Simulation summary

collision-limit rate theory on ωB97M-V//ωB97X-D3(BJ) gives the gas-phase reaction Ti(NH2)3Br + NH3 → Ti(NH2)4 + HBr (remark: this method missed its lab check on rates; no saddle was found, and the real rate may be far lower) a common logarithm of an upper bound on the second-order rate coefficient in cm³ molecule⁻¹ s⁻¹ at 100 °C in the infinite-pressure limit of -23.2, a common logarithm of an upper bound on the second-order rate coefficient in cm³ molecule⁻¹ s⁻¹ at 200 °C in the infinite-pressure limit of -20.2, a common logarithm of an upper bound on the second-order rate coefficient in cm³ molecule⁻¹ s⁻¹ at 300 °C in the infinite-pressure limit of -18.1 and a common logarithm of an upper bound on the second-order rate coefficient in cm³ molecule⁻¹ s⁻¹ at 400 °C in the infinite-pressure limit of -16.7.
collision-limit rate theory on CCSD(T)//ωB97X-D3(BJ) gives the gas-phase protolysis ScBr3 + H2O2 → Sc(OOH)Br2 + HBr (remark: the same calculation in ωB97M-V missed its lab check on rates; no saddle was found, and the real rate may be far lower) a common logarithm of an upper bound on the second-order rate coefficient in cm³ molecule⁻¹ s⁻¹ at 100 °C in the infinite-pressure limit of -9.4, a common logarithm of an upper bound on the second-order rate coefficient in cm³ molecule⁻¹ s⁻¹ at 200 °C in the infinite-pressure limit of -9.4, a common logarithm of an upper bound on the second-order rate coefficient in cm³ molecule⁻¹ s⁻¹ at 300 °C in the infinite-pressure limit of -9.3 and a common logarithm of an upper bound on the second-order rate coefficient in cm³ molecule⁻¹ s⁻¹ at 400 °C in the infinite-pressure limit of -9.3.
collision theory for hard spheres 5 Å across gives the gas-phase oxidative addition Rh(EtCp) + H2S → RhH(EtCp)(SH) (remark: not checked against measurements; no saddle was found, and the real rate may be far lower; needs a change of spin, so may be far slower; may be far slower at low pressure) a decadic logarithm of an upper limit on the high-pressure rate constant k∞ (cm³ molecule⁻¹ s⁻¹) on the singlet potential energy surface at 100 °C of -9.4, a decadic logarithm of an upper limit on the high-pressure rate constant k∞ (cm³ molecule⁻¹ s⁻¹) on the singlet potential energy surface at 200 °C of -9.3, a decadic logarithm of an upper limit on the high-pressure rate constant k∞ (cm³ molecule⁻¹ s⁻¹) on the singlet potential energy surface at 300 °C of -9.3 and a decadic logarithm of an upper limit on the high-pressure rate constant k∞ (cm³ molecule⁻¹ s⁻¹) on the singlet potential energy surface at 400 °C of -9.3.
collision-limit rate theory on ωB97M-V//ωB97X-D3(BJ) predicts that the gas-phase protolysis Ni(tmeda)ClF + HF → Ni(tmeda)F2 + HCl (tmeda: tetramethylethylenediamine) (remark: this method missed its lab check on rates; no saddle was found, and the real rate may be far lower) has a common logarithm of an upper bound on the second-order rate coefficient in cm³ molecule⁻¹ s⁻¹ at 100 °C in the infinite-pressure limit of -17.4, a common logarithm of an upper bound on the second-order rate coefficient in cm³ molecule⁻¹ s⁻¹ at 200 °C in the infinite-pressure limit of -15.6, a common logarithm of an upper bound on the second-order rate coefficient in cm³ molecule⁻¹ s⁻¹ at 300 °C in the infinite-pressure limit of -14.5 and a common logarithm of an upper bound on the second-order rate coefficient in cm³ molecule⁻¹ s⁻¹ at 400 °C in the infinite-pressure limit of -13.6.
collision-limit rate theory on ωB97M-V//ωB97X-D3(BJ) gives the gas-phase ligand exchange Co(CH2CHCH2)(CO)3 + AlI3 → CoI(CO)3 + Al(CH2CHCH2)I2 (remark: not checked against measurements; no saddle was found, and the real rate may be far lower; needs a change of spin, so may be far slower; another path, which needs no crossing of spins, may set the rate) a base-10 logarithm of an upper bound to the triplet-path bimolecular rate constant in cm³ molecule⁻¹ s⁻¹ at 100 °C in the high-pressure limit of -9.7, a base-10 logarithm of an upper bound to the triplet-path bimolecular rate constant in cm³ molecule⁻¹ s⁻¹ at 200 °C in the high-pressure limit of -9.7, a base-10 logarithm of an upper bound to the triplet-path bimolecular rate constant in cm³ molecule⁻¹ s⁻¹ at 300 °C in the high-pressure limit of -9.6 and a base-10 logarithm of an upper bound to the triplet-path bimolecular rate constant in cm³ molecule⁻¹ s⁻¹ at 400 °C in the high-pressure limit of -9.6.
collision-limit rate theory on PBE0-D3(BJ)//ωB97X-D3(BJ) gives the gas-phase protolysis Cu(dmap)2 + H2O2 → Cu(dmap)(OOH) + Hdmap (Hdmap: 1-dimethylamino-2-propanol, dmap: 1-dimethylamino-2-propoxide) (remark: the same calculation in ωB97M-V missed its lab check on rates; no saddle was found, and the real rate may be far lower) a common logarithm of an upper bound on the second-order rate coefficient in cm³ molecule⁻¹ s⁻¹ at 100 °C in the infinite-pressure limit of -15.8, a common logarithm of an upper bound on the second-order rate coefficient in cm³ molecule⁻¹ s⁻¹ at 200 °C in the infinite-pressure limit of -13.9, a common logarithm of an upper bound on the second-order rate coefficient in cm³ molecule⁻¹ s⁻¹ at 300 °C in the infinite-pressure limit of -12.7 and a common logarithm of an upper bound on the second-order rate coefficient in cm³ molecule⁻¹ s⁻¹ at 400 °C in the infinite-pressure limit of -11.8.
collision-limit rate theory on ωB97M-V//ωB97X-D3(BJ) predicts that the gas-phase protolysis Co(tmeda)Cl2 + (CH3)3CNH2 → Co((CH3)3CNH)(tmeda)Cl + HCl (tmeda: tetramethylethylenediamine) (remark: this method missed its lab check on rates; no saddle was found, and the real rate may be far lower) has a common logarithm of an upper bound on the second-order rate coefficient in cm³ molecule⁻¹ s⁻¹ at 100 °C in the infinite-pressure limit of -29.2, a common logarithm of an upper bound on the second-order rate coefficient in cm³ molecule⁻¹ s⁻¹ at 200 °C in the infinite-pressure limit of -25.4, a common logarithm of an upper bound on the second-order rate coefficient in cm³ molecule⁻¹ s⁻¹ at 300 °C in the infinite-pressure limit of -22.9 and a common logarithm of an upper bound on the second-order rate coefficient in cm³ molecule⁻¹ s⁻¹ at 400 °C in the infinite-pressure limit of -21.1.
collision-limit rate theory on PW6B95-D3(BJ)//ωB97X-D3(BJ) predicts that the homogeneous gas reaction in which TaH2Br3 and BH3 swap ligands to yield TaH3Br2 and BH2Br (remark: not checked against measurements; no saddle was found, and the real rate may be far lower; the pair may be trapped as a complex) has a common logarithm of an upper bound on the second-order rate coefficient in cm³ molecule⁻¹ s⁻¹ at 100 °C in the infinite-pressure limit of -17.8, a common logarithm of an upper bound on the second-order rate coefficient in cm³ molecule⁻¹ s⁻¹ at 200 °C in the infinite-pressure limit of -15.6, a common logarithm of an upper bound on the second-order rate coefficient in cm³ molecule⁻¹ s⁻¹ at 300 °C in the infinite-pressure limit of -14.2 and a common logarithm of an upper bound on the second-order rate coefficient in cm³ molecule⁻¹ s⁻¹ at 400 °C in the infinite-pressure limit of -13.2.
collision-limit rate theory on r2SCAN-D4//ωB97X-D3(BJ) predicts that the gas-phase ligand exchange HfH3Cl + BH3 → HfH4 + BH2Cl (remark: not checked against measurements; no saddle was found, and the real rate may be far lower; the pair may be trapped as a complex) has a common logarithm of an upper bound on the second-order rate coefficient in cm³ molecule⁻¹ s⁻¹ at 100 °C in the infinite-pressure limit of -27.3, a common logarithm of an upper bound on the second-order rate coefficient in cm³ molecule⁻¹ s⁻¹ at 200 °C in the infinite-pressure limit of -23.5, a common logarithm of an upper bound on the second-order rate coefficient in cm³ molecule⁻¹ s⁻¹ at 300 °C in the infinite-pressure limit of -21.0 and a common logarithm of an upper bound on the second-order rate coefficient in cm³ molecule⁻¹ s⁻¹ at 400 °C in the infinite-pressure limit of -19.3.